r²SCAN+rVV10 gives PtMoO5 (P2_1/c, #14) a density of 7.79 g/cm³, an energy above competing phases of 41 meV/atom and a cohesive energy of 5.21 eV/atom. r²SCAN gives Zn2Fe2Tc2O9 (P-3c1, #165) a volume of 10.5 Å³ per atom. r²SCANh gives orthorhombic LaTiO3 (Pnma, #62) a largest atomic moment of 0.63 μB, a magnetisation of 0.00 T and a lead of parallel spins over the best other order of -11 meV per magnetic atom. As measured, it has an ordered moment of 0.45 μB (orthorhombic, for Ti, 10 K). As measured, LaTiO3 (phase not stated) has a saturation moment per atom of 0.0014 μB (4.2 K, weak ferromagnet). r²SCAN gives MoPdAg2 (P2_1/m, #11) a formation energy of -0.03 eV per atom. r²SCAN predicts that BaMoAgP3 (Pm, #6) has a formation energy of -0.66 eV per atom. PBEsol+DMFT at 600 K with a fixed double counting predicts that Fe5Sn (Cmmm, #65) (double counting: fixed, bands: pbesol, kelvin: 600) has a magnetic ions' share of the states at the poorer edge of the gap by DMFT, taken as 0 if there is no gap or a wide band sets it of 0.00 % and a mean lasting moment of the Fe atoms by DMFT of 1.94 μB. HSE gives NaInSe2 (R-3m, #166) a calculated band gap of 1.84 eV. r²SCAN gives B3NO6 (C2) a shear modulus of 1 GPa and a Young's modulus of 1 GPa.